According to r2SCAN, from the Fermi surface, Ba$_2$Na$_3$Si$_2$ (C2/m) has an average unscreened plasma frequency of 2.04 eV.

At the r2SCAN+rVV10, from the Fermi surface level, SnPb$_4$Tl$_4$ (I4/mmm) shows an average unscreened plasma frequency of 5.83 eV.

According to r2SCAN, from the Fermi surface, Pd$_4$CaSi$_3$ (P4/mmm) has an average unscreened plasma frequency of 4.94 eV.

According to r2SCAN, from the Fermi surface, Al$_{10}$Ir$_2$Ca (Cmcm) has an average unscreened plasma frequency of 2.58 eV.

At the r2SCAN, from the Fermi surface level, Mo$_3$Ti (Immm) shows an average unscreened plasma frequency of 6.04 eV.

At the r2SCAN, from the Fermi surface level, V3Re (Fm-3m) shows an average unscreened plasma frequency of 7.11 eV.

According to r2SCAN, from the Fermi surface, ZrHf$_2$N (Immm) has an average unscreened plasma frequency of 3.49 eV.

At the r2SCAN, from the Fermi surface level, CuNiSc (Pnma) shows an average unscreened plasma frequency of 3.98 eV.

At the r2SCAN, from the Fermi surface level, SbTe$_5$ (P2/m) shows an average unscreened plasma frequency of 6.52 eV.

At the r2SCAN+rVV10, from the Fermi surface level, PdNi$_2$S$_4$ (Imma) shows an average unscreened plasma frequency of 2.52 eV.

At the r2SCAN+rVV10, from the Fermi surface level, Rb2Tl2Br5 (Ima2) shows an average unscreened plasma frequency of 1.76 eV.

At the r2SCAN+rVV10, from the Fermi surface level, SnZnY (P6$_3$/mmc) shows an average unscreened plasma frequency of 2.29 eV.

According to r2SCAN, from the Fermi surface, L10 MnGa (P4/mmm) has an average unscreened plasma frequency of 3.67 eV.

According to r2SCAN, from the Fermi surface, InPtSr (Pnma) has an average unscreened plasma frequency of 3.89 eV.

According to r2SCAN, from the Fermi surface, Au$_3$Sc (Pmmn) has an average unscreened plasma frequency of 4.80 eV.

According to r2SCAN, from the Fermi surface, Ir3Au (R-3m) has an average unscreened plasma frequency of 7.43 eV.

At the r2SCAN, from the Fermi surface level, Ta$_2$BaKO$_6$ (Fm-3m) shows an average unscreened plasma frequency of 3.97 eV.

At the r2SCAN+rVV10, from the Fermi surface level, AlPdMg (Pnma) shows an average unscreened plasma frequency of 5.59 eV.

At the r2SCAN+rVV10, from the Fermi surface level, MnP-type ZrTe (Pnma) shows an average unscreened plasma frequency of 1.99 eV.

At the r2SCAN, from the Fermi surface level, Ti2S (Pnnm) shows an average unscreened plasma frequency of 2.20 eV.

According to r2SCAN, from the Fermi surface, Al$_3$Co$_2$ (P-3m1) has an average unscreened plasma frequency of 4.76 eV.

According to r2SCAN, from the Fermi surface, A15 IrMo$_3$ has an average unscreened plasma frequency of 4.46 eV.

At the r2SCAN, from the Fermi surface level, NbSc$_2$ (C2/m) shows an average unscreened plasma frequency of 2.44 eV.

According to r2SCAN, from the Fermi surface, Ti2NbPd (Fm-3m) has an average unscreened plasma frequency of 4.41 eV.

At the r2SCAN+rVV10, from the Fermi surface level, Sn$_3$NaSe$_4$ (I4/mmm) shows an average unscreened plasma frequency of 3.20 eV.

According to r2SCAN, from the Fermi surface, SnPd$_4$ (I4/m) has an average unscreened plasma frequency of 5.96 eV.

At the r2SCAN+rVV10, from the Fermi surface level, Zn$_5$Hf$_3$ (Cmcm) shows an average unscreened plasma frequency of 3.42 eV.

At the r2SCAN+rVV10, from the Fermi surface level, MgAu2 (I4/mmm) shows an average unscreened plasma frequency of 8.18 eV.

At the r2SCAN+rVV10, from the Fermi surface level, Zr$_4$GaSe$_8$ (R-3m) shows an average unscreened plasma frequency of 2.11 eV.

According to r2SCAN, from the Fermi surface, Be$_4$Ni$_5$Mg (P4/mmm) has an average unscreened plasma frequency of 5.57 eV.

According to r2SCAN, from the Fermi surface, Sc$_4$SiN$_3$ (P6$_3$/mmc) has an average unscreened plasma frequency of 3.35 eV.

At the r2SCAN, from the Fermi surface level, A15 Mo3Al (Pm-3n) shows an average unscreened plasma frequency of 4.20 eV.